Simulation summary

PBE0+D3(BJ)-ATM predicts that the (101̄0) facet of SnGe₃ [P3̄m1] (14.4 Å thick hydrogen-passivated film) has a theoretical smallest direct gap of 1.409 eV.